Simulation summary

## 4H-silicon carbide, Vac$_{\mathrm{C}}$-mediated N$_{\mathrm{C}}$ diffusion, path: the lowest for long-range travel within one plane, charge +2
HSE results
remark: a rival form or path lies close; the pair may not be bound; the supercell may bias an open shell's anisotropy; not checked against measurements
dE_m/dε for in-plane biaxial strain, (001) plane (ε > 0 in tension): -62 meV/%
lower limit over orientations of the slope of hopping barrier versus tensile strain, uniaxial loading along [100]: -45 meV/%
highest change in migration barrier per unit tensile strain over all orientations, uniaxial stress along [100]: 4 meV/%